r2SCAN+rVV10 gives Ga4Bi3As (I-42m, #121) (remark: without scattering by electrons; metallic, and in good metals electrons carry most of the heat; the lattice part leaves out scattering by electrons, so may be too high) a lattice thermal conductivity along a at 300 K by the Boltzmann equation in r2SCAN of 11.07 W/(m K), a lattice thermal conductivity along b at 300 K by the Boltzmann equation in r2SCAN of 11.07 W/(m K), a lattice thermal conductivity along c at 300 K by the Boltzmann equation in r2SCAN of 8.74 W/(m K), a mean lattice thermal conductivity with one isotope of each element at 300 K by the Boltzmann equation in r2SCAN of 10.34 W/(m K) and a lattice thermal conductivity in its best direction at 300 K by the Boltzmann equation in r2SCAN of 11.07 W/(m K).

r2SCAN gives BaSrTi2O6(201) (P4/mmm, #123) a surface energy of 1.19 J/m2.

r2SCAN predicts that the (112) surface of ScPt5Al2 (I4/mmm) (remark: perhaps lowered by a distortion) has a surface energy of 1.90 J/m2.

derived from AMSET without the carriers' screening of phonons (r2SCAN's bands fitted to HSE06's, with spin-orbit coupling), and from the phonons' Boltzmann equation (r2SCAN+rVV10) gives AgAlGeTe4 (I-4, #82) a peak figure of merit with electrons at 600 K for the lattice scaled from 300 K of 0.411.

r2SCAN+U predicts that Li6Ni9FeO20 (P-1) has a largest atomic moment of 3.91 μB, a magnetisation of 0.00 T and a lead of parallel spins over the best other order of -9 meV per magnetic atom.

r2SCAN gives C6Te2F12 (P21/c, #14) a bulk modulus of 6 GPa.

r2SCAN predicts that CuMnVO4 (Cmcm, #63) has a bulk modulus of 123 GPa.

r2SCAN predicts that La12Ni6Pb (Im-3, #204) has a formation energy of -0.31 eV/atom.

r2SCANh predicts that Hg2BeTe3 (Cmc21) has a static dielectric constant of 15.3.

HSE06 gives Sc3MoO6 (Ia-3, #206) a calculated least direct gap of 3.08 eV, a calculated band gap with spin-orbit coupling of 3.06 eV, a density of 4.57 g/cm³ and an energy above competing phases of 16 meV/atom.

HSE06 predicts that K2Nb3Cl9 (C2/m, #12) has a calculated band gap of 1.63 eV.

r2SCAN predicts that the (010) surface of SrAg4Cd (Cmmm) has a surface energy of 0.76 J/m2.

r2SCAN predicts that AgAl3Sb2Te2 (P-4m2, #115) has a magnetic moment of 0.00 μB/atom.

G₀W₀@r2SCAN predicts that V2O3(SeO4)2 (C2/c) has a calculated least direct gap by G0W0, before the exciton of 4.21 eV.

r2SCAN+rVV10 predicts that ilmenite-type ZnTiO3 (R-3, #148) has a lattice thermal conductivity in its best direction at 300 K by the Boltzmann equation in r2SCAN of 7.18 W/(m K).

In the lab, SiC (P63mc) shows a thermal conductivity of 4.9 W/(cm K), or 490 W/(m K) (6H, 298 K). Boltzmann equation in r2SCAN predicts that 6H-SiC (P63mc, #186) has a share of the lattice thermal conductivity that is tunnelling between modes at 300 K by the Boltzmann equation in r2SCAN of 0.20 %, a ratio of the best direction's lattice thermal conductivity to the worst's at 300 K by the Boltzmann equation in r2SCAN of 1.57, a lattice thermal conductivity in its worst direction at 300 K by the Boltzmann equation in r2SCAN of 267.30 W/(m K), a mean width of the phonons, as a share of their frequency, at 300 K by the Boltzmann equation in r2SCAN of 0.13 %, a mean lattice thermal conductivity at 300 K by the Boltzmann equation in r2SCAN of 369.49 W/(m K) and a mean lattice thermal conductivity in r2SCAN at 300 K in grains of 20 nm of 30.5 W/(m K).